Computed values

| formula | symmetry | case | method | result |
|---|---|---|---|---|
| Mg6BiSbN | F-43m | - | LAK | N(E) within ~0.4 eV of EF 0.377 states/eV per atom; formation energy referenced to the Fm-3m phases of Mg6Bi2N and Mg6Sb2N 4.823 meV/atom |
| NiCu2Zn3 intermetallic | P4/mmm | (110) slab, 7.5 Å slab | PBEsol | surface energy 1.61 J/m^2 |
| In3Ge (indium germanide) | I4/mmm | - | r2SCAN | D_calc 7.036 g/cm^3; mean NN distance 3.174 Å; cell length a 5.171 Å; unit cell dimension c 7.364 Å; mean interatomic distance between indium and its 14 nearest neighbouring atoms 3.384 Å; mean interatomic distance between germanium and its 14 nearest neighbouring atoms 3.384 Å |
| IrNi5Zn4 | P4/mmm | - | r2SCAN | cell length a 2.648 Å; unit cell dimension c 16.75 Å; D_calc 10.57 g/cm^3; mean NN distance 2.504 Å; minimum distance between any two atoms 2.488 Å |
| LaPdTl intermetallic | P31m | neutral La-on-Pd antisite (La_Pd) (9-fold site), simulation box of 27 atoms | r2SCAN | mean radial shift ⟨Δr⟩ of the defect's first neighbours (negative if inward) 0.135 Å; largest displacement of a host atom 0.277 Å |
| Ba2AuCu intermetallic | R3m | (11-20) slab, 6.8 Å slab | HSE06 | N(E) within ~0.2 eV of EF 0.523 states/eV per atom |
| In4GaTe3Se2 | C2/m | - | r2SCAN | cell length a 7.355 Å; length of lattice vector b 4.246 Å; unit cell dimension c 17.61 Å |
| Pd4Cu3Sn2 intermetallic | C2/m | (100) slab, 8.0 Å slab | mTASK | WF 3.96 eV |